DFT results

orthorhombic Lu(HSeO₃)(SeO₃)·2H₂O (P2₁2₁2₁) / r2SCAN+rVV10 / electrons per atom (filled shells, Lu 5d) 1.2 / band centre from the valence band top (filled shells, Lu 5d) -3.26 eV / electrons per atom (filled shells, Lu 4f) 14 / band centre from the valence band top (filled shells, Lu 4f) -1.63 eV / electrons per atom (filled shells, H 1s) 0.4 / band centre from the valence band top (filled shells, H 1s) -6.38 eV
NbCrGe (Pnma) / r²SCAN / electrons per atom (filled shells, Nb 4d) 4.3 / band centre from the Fermi level (filled shells, Nb 4d) -2.49 eV / electrons per atom (filled shells, Cr 3d) 5.0 / band centre from the Fermi level (filled shells, Cr 3d) -2.26 eV / electrons per atom (filled shells, Ge 4s) 1.3 / band centre from the Fermi level (filled shells, Ge 4s) -9.83 eV
orthorhombic GaPaV₂O₈ (Cmmm) / r²SCAN / electrons per atom (filled shells, Ga 4s) 0.5 / band centre from the valence band top (filled shells, Ga 4s) -7.55 eV / electrons per atom (filled shells, Ga 4p) 0.7 / band centre from the valence band top (filled shells, Ga 4p) -5.46 eV / electrons per atom (filled shells, Pa 6d) 1.5 / band centre from the valence band top (filled shells, Pa 6d) -4.94 eV
orthorhombic YCu₂In₅ (Immm) / r²SCAN / electrons per atom (filled shells, Y 4d) 2.0 / band centre from the Fermi level (filled shells, Y 4d) -2.23 eV / electrons per atom (filled shells, Cu 3d) 9.7 / band centre from the Fermi level (filled shells, Cu 3d) -3.76 eV / electrons per atom (filled shells, In 5s) 1.1 / band centre from the Fermi level (filled shells, In 5s) -6.09 eV
cubic Fr₂NaScBr₆ (Fm-3m) / r2SCAN+rVV10 / electrons per atom (filled shells, Sc 3d) 1.5 / electrons per atom (filled shells, Br 4p) 5.6 / band centre from the valence band top (filled shells, Br 4p) -1.22 eV
monoclinic SbSe₆IF₆ (P2/c) / r2SCAN+rVV10 / electrons per atom (filled shells, Sb 5s) 0.6 / band centre from the valence band top (filled shells, Sb 5s) -9.57 eV / electrons per atom (filled shells, Sb 5p) 0.8 / band centre from the valence band top (filled shells, Sb 5p) -6.44 eV / electrons per atom (filled shells, Se 4p) 3.8 / band centre from the valence band top (filled shells, Se 4p) -2.67 eV
monoclinic C₁₂H₁₀AgN₃O₅ (C2) / r2SCAN+rVV10 / electrons per atom (filled shells, Ag 4d) 9.8 / band centre from the valence band top (filled shells, Ag 4d) -1.89 eV / electrons per atom (filled shells, C 2p) 2.6 / band centre from the valence band top (filled shells, C 2p) -5.67 eV / electrons per atom (filled shells, O 2p) 4.5 / band centre from the valence band top (filled shells, O 2p) -3.73 eV
orthorhombic C₁₈H₁₀N₂SSe (Pmn2₁) / r2SCAN+rVV10 / electrons per atom (filled shells, C 2p) 2.8 / band centre from the valence band top (filled shells, C 2p) -5.30 eV / electrons per atom (filled shells, H 1s) 0.7 / band centre from the valence band top (filled shells, H 1s) -6.21 eV / electrons per atom (filled shells, N 2p) 3.5 / band centre from the valence band top (filled shells, N 2p) -3.87 eV
hexagonal Sc₃Zr₃IrTe₂ (P-62m) / r²SCAN / electrons per atom (filled shells, Te 5s) 1.7 / band centre from the Fermi level (filled shells, Te 5s) -12.77 eV / electrons per atom (filled shells, Te 5p) 4.4 / band centre from the Fermi level (filled shells, Te 5p) -4.64 eV
orthorhombic Tl₂CeF₆ (Immm) / r²SCAN / electrons per atom (filled shells, Ce 4f) 0.8 / band centre from the valence band top (filled shells, Ce 4f) -2.28 eV / electrons per atom (filled shells, F 2p) 5.5 / band centre from the valence band top (filled shells, F 2p) -2.72 eV
LaY6Ni3 (Cmc21) / r²SCAN / electrons per atom (filled shells, Ni 3d) 8.9 / band centre from the Fermi level (filled shells, Ni 3d) -2.10 eV
rhombohedral YNi₄CuSn₂ (R-3m) / r²SCAN / electrons per atom (filled shells, Sn 5s) 1.4 / band centre from the Fermi level (filled shells, Sn 5s) -8.48 eV / electrons per atom (filled shells, Sn 5p) 3.1 / band centre from the Fermi level (filled shells, Sn 5p) -3.82 eV
C10H10Cu3N4O12 (P21/c) / r2SCAN+rVV10 / electrons per atom (filled shells, Cu 3d) 9.2 / band centre from the valence band top (filled shells, Cu 3d) -1.95 eV / electrons per atom (filled shells, C 2p) 2.4 / band centre from the valence band top (filled shells, C 2p) -5.62 eV / electrons per atom (filled shells, O 2p) 4.8 / band centre from the valence band top (filled shells, O 2p) -4.15 eV
VPt12Sn3 (P4/mmm) / r²SCAN / electrons per atom (filled shells, Sn 5p) 2.5 / band centre from the Fermi level (filled shells, Sn 5p) -5.53 eV
orthorhombic La₂Ga (Pnma) / r²SCAN / electrons per atom (filled shells, La 5d) 2.2 / band centre from the Fermi level (filled shells, La 5d) -1.49 eV / electrons per atom (filled shells, La 4f) 0.1 / band centre from the Fermi level (filled shells, La 4f) -0.93 eV / electrons per atom (filled shells, Ga 4s) 1.2 / band centre from the Fermi level (filled shells, Ga 4s) -5.88 eV
orthorhombic Sr₂NdCu₂GaO₇ (Ima2) / r2SCAN+U / electrons per atom (filled shells, Ga 4p) 0.8 / band centre from the valence band top (filled shells, Ga 4p) -3.16 eV / electrons per atom (filled shells, O 2p) 5.1 / band centre from the valence band top (filled shells, O 2p) -2.32 eV
rhombohedral Ag₆MgF₈ (R-3) / r²SCAN / electrons per atom (filled shells, Ag 4d) 9.9 / band centre from the valence band top (filled shells, Ag 4d) -1.13 eV / electrons per atom (filled shells, F 2p) 5.7 / band centre from the valence band top (filled shells, F 2p) -3.48 eV
Zn2In2Ga15 (R-3m) / r²SCAN / electrons per atom (filled shells, Zn 3d) 10 / band centre from the Fermi level (filled shells, Zn 3d) -7.71 eV / electrons per atom (filled shells, In 5s) 1.3 / band centre from the Fermi level (filled shells, In 5s) -4.36 eV / electrons per atom (filled shells, In 5p) 1.6 / band centre from the Fermi level (filled shells, In 5p) -3.72 eV
orthorhombic niobium dioxyfluoride (Amm2) / r²SCAN / electrons per atom (filled shells, Nb 4d) 2.4 / band centre from the valence band top (filled shells, Nb 4d) -3.85 eV / electrons per atom (filled shells, O 2p) 4.8 / band centre from the valence band top (filled shells, O 2p) -2.16 eV / electrons per atom (filled shells, F 2p) 5.5 / band centre from the valence band top (filled shells, F 2p) -4.76 eV
triclinic ZnAl₂Te₂Se₂ (P1) / r2SCAN+rVV10 / electrons per atom (filled shells, Zn 3d) 10 / band centre from the valence band top (filled shells, Zn 3d) -6.64 eV / electrons per atom (filled shells, Al 3p) 1.7 / electrons per atom (filled shells, Te 5s) 1.7 / band centre from the valence band top (filled shells, Te 5s) -10.68 eV / electrons per atom (filled shells, Te 5p) 4.6
monoclinic Cr₃CoAs₄ (P2/m) / r²SCAN / electrons per atom (filled shells, Cr 3d) 5.0 / band centre from the Fermi level (filled shells, Cr 3d) -2.32 eV / electrons per atom (filled shells, Co 3d) 7.9 / band centre from the Fermi level (filled shells, Co 3d) -1.82 eV / electrons per atom (filled shells, As 4s) 1.6 / band centre from the Fermi level (filled shells, As 4s) -11.39 eV
monoclinic KYCuS₃ (P2₁/m) / r2SCAN+rVV10 / electrons per atom (filled shells, K 3p) 6.0 / band centre from the Fermi level (filled shells, K 3p) -12.94 eV / electrons per atom (filled shells, Y 4d) 1.8 / electrons per atom (filled shells, Cu 3d) 9.5 / band centre from the Fermi level (filled shells, Cu 3d) -2.62 eV / electrons per atom (filled shells, S 3p) 4.9
LiSbP2O7 (P21) / r²SCAN / electrons per atom (filled shells, O 2p) 5.0 / band centre from the valence band top (filled shells, O 2p) -3.59 eV
rhombohedral ordered Ba₀.₂₅Ca₀.₇₅Mg₂ (R3m) / r²SCAN / electrons per atom (filled shells, Ba 5p) 6.0 / band centre from the Fermi level (filled shells, Ba 5p) -13.90 eV
PtGa8O8 (Fm-3m) / r²SCAN / electrons per atom (filled shells, O 2p) 4.9 / band centre from the valence band top (filled shells, O 2p) -4.27 eV
La3Cu2In7 (R-3m) / r²SCAN / electrons per atom (filled shells, La 5d) 2.2 / band centre from the Fermi level (filled shells, La 5d) -1.70 eV / electrons per atom (filled shells, La 4f) 0.1 / band centre from the Fermi level (filled shells, La 4f) -1.22 eV / electrons per atom (filled shells, Cu 3d) 9.7 / band centre from the Fermi level (filled shells, Cu 3d) -3.20 eV
orthorhombic Rb₂KWO₃F₃ (Fmm2) / r²SCAN / electrons per atom (filled shells, Rb 4p) 6.0 / band centre from the valence band top (filled shells, Rb 4p) -9.18 eV / electrons per atom (filled shells, K 3p) 6.0 / band centre from the valence band top (filled shells, K 3p) -11.15 eV / electrons per atom (filled shells, W 5d) 3.1 / band centre from the valence band top (filled shells, W 5d) -3.97 eV
tetragonal Ba₂ScPt₇As₃ (I-4m2) / r²SCAN / electrons per atom (filled shells, Ba 5p) 6.0 / band centre from the Fermi level (filled shells, Ba 5p) -12.94 eV / electrons per atom (filled shells, Sc 3d) 1.7 / band centre from the Fermi level (filled shells, Sc 3d) -3.15 eV / electrons per atom (filled shells, Pt 5d) 9.0 / band centre from the Fermi level (filled shells, Pt 5d) -3.26 eV
monoclinic Hg₃SnSe₂F₆ (C2/m) / r²SCAN / electrons per atom (filled shells, Se 4p) 4.6 / band centre from the valence band top (filled shells, Se 4p) -1.26 eV / electrons per atom (filled shells, F 2p) 5.7 / band centre from the valence band top (filled shells, F 2p) -2.48 eV
tetragonal LaRhAs (I4₁md) / r²SCAN / electrons per atom (filled shells, As 4s) 1.5 / band centre from the Fermi level (filled shells, As 4s) -11.19 eV / electrons per atom (filled shells, As 4p) 3.6 / band centre from the Fermi level (filled shells, As 4p) -3.35 eV
monoclinic CdZn₂AsI₃ (Pm) / r2SCAN+rVV10 / electrons per atom (filled shells, Cd 4d) 10 / band centre from the valence band top (filled shells, Cd 4d) -8.25 eV / electrons per atom (filled shells, Zn 3d) 10 / band centre from the valence band top (filled shells, Zn 3d) -6.60 eV / electrons per atom (filled shells, As 4s) 1.8 / band centre from the valence band top (filled shells, As 4s) -10.20 eV
rhombohedral K₃Pd₃As₂ (R-3m) / r2SCAN+rVV10 / electrons per atom (filled shells, K 3p) 6.0 / band centre from the Fermi level (filled shells, K 3p) -14.31 eV / electrons per atom (filled shells, Pd 4d) 9.3 / band centre from the Fermi level (filled shells, Pd 4d) -2.46 eV / electrons per atom (filled shells, As 4s) 1.7 / band centre from the Fermi level (filled shells, As 4s) -10.47 eV